Computed values

| compound | case | method | remark | result |
|---|---|---|---|---|
| Al boundary self-diffusion along the Σ5 (210)[001] symmetrical tilt GB in fcc Al | - | RPBE | the same calculation in r2SCAN missed its lab check; may depend on the cell's width | activation energy in the easiest direction minus the bulk's -0.76 eV |
| Cd in fcc Cu: grain-boundary diffusion, Σ9 (221)[1$\bar{1}$0] symmetric tilt | - | DFT-PBEsol | the same calculation in r2SCAN missed its lab check; may depend on the cell's width | activation energy in the easiest direction minus the bulk's -1.05 eV; activation energy in the easiest direction minus the bulk's, plus the segregation energy -1.44 eV |
| Rh self-diffusion along the coincidence interface of Rh(111) with Si-terminated 3C-SiC(111) | matched at 4:3 surface cells, rotated by 30°, SiC strained by 0.7% and 0.7% | DFT-r2SCAN | this method missed its lab check; an idealized interface; metastable, as the host can rebuild around the defect; may depend on the cell's width | activation energy in the easiest direction minus the bulk's -0.64 eV |